DFT results

We ran rigid-ion Morse (force field) on Ba4ZrSnTi2O12 (space group Pmm2) (remark: doubtful) and found that its transverse acoustic velocity v_T in polycrystalline form is 3.866 km s⁻¹ and its θ_D^el is 535.2 K.

We ran GGA-PBE on a sheet of Hf2ZrS3Se3 and found that its CBM depth below vacuum is 5.07 eV.

We ran PET-OMat-S (machine-learned potential) on tetragonal IrPd2NiGe2 (space group P-4m2, tetragonal) (remark: without LO-TO splitting) and found that its top zone-centre optical mode is 270 1/cm.

When the (0001) surface plane of hexagonal ordered Mg0.75Cd0.25 (space group P6_3/mmc, hexagonal) (5.1 Å thick film) is calculated with GGA-PBEsol (remark: doubtful: it includes the strain energy of another functional's geometry), the surface formation energy is 0.67 J/m².

We ran r²SCAN on In substituting for Ge in WGeSi (space group C2/m) (1 in 12) and found that its average DOS within approximately ±0.4 eV of the Fermi level is 0.186 states/eV per atom.

When the (10-10) surface of AgLiCl2 (space group R-3m) (8.6 Å film) is calculated with LDA (VWN) (remark: doubtful: it includes the strain energy of another functional's geometry), the surface formation energy is 0.35 J/m².

When the (010) surface plane of monoclinic Na2CoRuO4 (space group C2/m, monoclinic) (6.1 Å thick film) is calculated with GGA-PBE, the work function Φ is 3.43 eV.

When dicesium tin hexaiodide double perovskite is calculated with MACE-MPA-0 (machine-learned potential), the bulk modulus K is 9 GPa.

When the (001) surface plane of tetragonal WGe2 (tungsten digermanide) (space group I4/mmm, tetragonal) (8.2 Å thick film) is calculated with GGA-PBE, the average DOS within approximately ±0.2 eV of the Fermi level is 0.678 states/eV per atom.

We ran r²SCAN+rVV10 on the (001) surface plane of tetragonal ordered Mg0.5Zn0.5O (space group I4_1/amd, tetragonal) (10.6 Å thick film) and found that its CBM depth below vacuum is 2.72 eV.

When the (001) surface plane of monoclinic ScTaO4 (scandium orthotantalate) (space group C2/m, monoclinic) (13.0 Å thick film) is calculated with MACE-MPA-0 (machine-learned potential), the surface formation energy is 0.63 J/m².

We ran GGA-PBE on zinc on the gallium site (site 2 of 4) in trigonal Ga4B2P5Sb (space group P3m1, trigonal) (site fraction 1/16) and found that its average DOS within approximately ±0.4 eV of the Fermi level is 0.078 states/eV per atom.

We ran GGA-PBEsol on the (010) surface plane of orthorhombic TiW (space group Cmmm, orthorhombic) (9.0 Å thick film) and found that its work function Φ is 4.76 eV.

When the (11-20) surface plane of CuPt-type GaAs0.5Sb0.5 (6.3 Å thick film) is calculated with GGA-PBEsol, the surface formation energy is 0.60 J/m².

When monoclinic ordered In0.5Ga0.5AlSe2.5S0.5 (space group Pm, monoclinic) is calculated with PET-OMat-S (machine-learned potential), the transverse acoustic velocity v_T in polycrystalline form is 1.683 km s⁻¹ and the θ_D^el is 185.9 K.

When the (11-20) surface plane of trigonal NiAuSn2 (space group P-3m1, trigonal) (12.5 Å thick film) is calculated with r²SCAN, the average DOS within approximately ±0.2 eV of the Fermi level is 0.568 states/eV per atom.

We ran GGA-PBE on trigonal NbTiN2 (space group P3m1, trigonal) and found that its cell parameter a is 3.205 angstrom, its cell parameter along the c axis is 5.710 angstrom, its D_calc is 5.518 g/cc, its average distance from each atom to its closest neighbor is 1.975 angstrom and its minimum interatomic distance is 1.946 angstrom.

We ran GGA-PBE on monoclinic Mg4ZnCdO6 (space group C2/m, monoclinic) (remark: doubtful: it includes the strain energy of another functional's geometry) and found that its E_mix (ref. Mg2ZnO3 and Mg2CdO3, both Immm) is 6.276 meV/atom.

When a (100) film of RuB2 (ruthenium diboride) (thickness of about 7 Å, with substitution of the outermost Ru by Co) is calculated with GGA-PBEsol, the calculated band gap E_g is 0.00 eV.

When zinc on the aluminum site (next to 4 As) in tetragonal ordered AlP0.6As0.4 (space group I-4m2, tetragonal) (site fraction 1/25) is calculated with r²SCAN, the cell parameter a is 3.921 angstrom, the cell parameter along the c axis is 27.89 angstrom, the average nearest-neighbor distance at the 4-coordinate dopant site is 2.435 angstrom and the volume change per atom is -0.053 %.

We ran PBEsol+D3(BJ) on magnesium on the aluminum site in cubic ordered In0.25Al0.75As (space group P-43m, cubic) (site fraction 1/12) (remark: doubtful: it includes the strain energy of another functional's geometry) and found that its ΔE_sub is 0.74 eV.

We ran SevenNet-0+D3(BJ) (machine-learned potential) on a sheet of hexagonal BiTeCl (bismuth tellurium chloride) (space group P6_3mc, hexagonal) (1-layer) and found that its formation energy per atom is -0.59 eV/atom.

When triclinic SnSi2S5O (space group P1, triclinic) is calculated with MACE-MPA-0 (machine-learned potential), the mean atomic volume is 23.2 Å³/atom.

When the (100) surface of orthorhombic PtSi (space group Pnma) (11.2 Å film) is calculated with GGA-PBEsol, the surface formation energy is 1.75 J/m².

We ran PBE+D3(BJ) on a sheet of trigonal GeSSe (space group P3m1, trigonal) (3L) and found that its cleaving energy is 0.39 J/m².

We ran GGA-PBEsol on tetragonal ordered Sn0.5Ge0.5Se0.5Te0.5 (space group P4mm, tetragonal) and found that its mean atomic volume is 27.0 Å³/atom.

We ran PET-MAD-S 1.6 (machine-learned potential) on phosphorus on the nitrogen site in hexagonal HfTaN2 (space group P-6m2, hexagonal) (site fraction 1/18) and found that its ΔE_sub is 3.72 eV.

We ran GGA-PBE on the (110) surface plane of orthorhombic TiSiGe (space group F222, orthorhombic) (4.3 Å thick film) and found that its surface formation energy is 1.64 J/m².

When a neutral missing silicon atom in inverse Heusler Mn2RuSi (32-atom host supercell, chemical potentials taken from the elemental phases) is calculated with MACE-MPA-0 (machine-learned potential), the energy of formation is 3.15 eV.

We ran GGA-PBEsol on PbSnSSe (space group Pmm2) and found that its calculated E_gap (HOMO-LUMO) is 0.093 eV.

We ran DFT-LDA on the (010) surface plane of orthorhombic Fe2CoPt (space group Immm, orthorhombic) (4.3 Å thick film) (remark: doubtful: it includes the strain energy of another functional's geometry) and found that its surface formation energy is 2.41 J/m².

When bismuth on the tungsten site in hexagonal ordered W0.5Mo0.5Se2 (space group P-6m2, hexagonal) (+2.4% (0001) epitaxial strain, dopant fraction 1/4) is calculated with rev-vdW-DF2, the cell parameter a is 3.358 angstrom, the cell parameter along the c axis is 12.98 angstrom, the average nearest-neighbor distance at the 6-coordinate dopant site is 2.767 angstrom and the volume change per atom is 0.122 %.